Computed values

## HfF4 + CH3CH(CH3)OH → Hf(CH3CH(CH3)O)F3 + HF (protonolysis, gas phase)
CCSD(T)//ωB97X-D3(BJ) results
remark: the same calculation in ωB97M-V missed its lab check on activation energies; the saddle lies below the separated products; its basis overbinds saddles with such heavy atoms, so the barrier is probably too low
enthalpy barrier at 298 K with respect to the free reactants on the singlet potential energy surface: -19.7 kJ mol⁻¹

## In-Ga-Zn oxide (amorphous, 1:1:2 metal atomic ratio), 12 O atoms (those within 4 Å of the defect) at an O vacancy (charge +2; the missing O was bonded to 2 In and 2 Zn; nearest metals Zn at 2.3 Å, In at 2.3 Å, In at 2.4 Å, Zn at 2.9 Å and Zn at 3.2 Å)
r2SCAN results
remark: not checked against measurements; a learned potential made the glass; includes a lasting rearrangement of the glass; without the cell's charged background, about 0.2 eV higher per unit of positive charge
average defect-induced change in the initial-state O 1s binding energy of the same atoms: 0.34 eV

## Janus monolayer Sn2SSe of SnS type with Sn–S in the top sublayer and Sn–Se in the bottom sublayer, relaxed from a polar start
PBEsol results
remark: not checked against measurements
lattice parameter (armchair): 4.225 Å
a_zigzag: 4.135 Å
vertical distance between the topmost and bottommost atoms: 2.76 Å
polar displacement of the metal atoms along the armchair direction: 0.195 Å
2D in-plane polarization P_in: 177 pC/m
ΔV (vacuum above minus vacuum below): 0.037 V

## alpha-beryllia, B–vacancy complex (B_Be–V_Be), charge -1, Cs symmetry
PBEsol at r2SCAN's lattice results
minimum B-O bond distance at the defect site: 1.421 Å